{"compound": "Sr2BiSbO6", "space_group": "R-3, no. 148", "system": "at a pressure of 2 GPa", "method": "evGW0@r²SCAN", "calculated electronic band gap [eV]": 3.83}
{"compound": "LaScV2O8", "space_group": "I-4m2, no. 119", "method": "DD-r²SCANH", "calculated electronic band gap [eV]": 4.95}
{"compound": "ordered Mg0.8Zn0.2O", "space_group": "I4/mmm, no. 139", "system": "at a pressure of 12 GPa", "method": "GGA-PBEsol", "calculated electronic band gap [eV]": 3.03}
{"compound": "InGaAl2N4", "space_group": "P-42m, no. 111", "system": "(110) in-plane biaxial strain of +2.4%", "method": "MN15", "calculated electronic band gap [eV]": 4.42}
{"compound": "AlMoSiN", "space_group": "P63mc, no. 186", "method": "r2SCAN meta-GGA", "calculated electronic band gap [eV]": 0.00}
{"compound": "Sc2AlF9", "space_group": "P-3m1", "method": "DD-r²SCANH", "calculated electronic band gap [eV]": 13.47}
{"compound": "LiSb3O4Cl2", "space_group": "Amm2", "system": "+2% biaxial strain in the (100) plane", "method": "AM05", "calculated electronic band gap [eV]": 1.90}
{"compound": "TaGaSeCl4", "space_group": "C2", "system": "-3% uniaxial strain along [100]", "method": "HSE06 hybrid DFT", "calculated electronic band gap [eV]": 2.44}
{"compound": "Li4BaSb2", "space_group": "R-3m", "method": "DD-r²SCANH", "calculated electronic band gap [eV]": 1.33}
{"compound": "GaB2N3", "space_group": "P3m1", "method": "HSE06 hybrid DFT", "calculated electronic band gap [eV]": 3.94}
{"compound": "ordered Cs0.25K0.75H", "space_group": "I4/mmm, no. 139", "system": "at a pressure of 4.5 GPa", "method": "GGA-PBEsol", "calculated electronic band gap [eV]": 1.92}
{"compound": "Mg4Hg2Te3S3", "space_group": "P1, no. 1", "method": "TASK", "calculated electronic band gap [eV]": 2.19}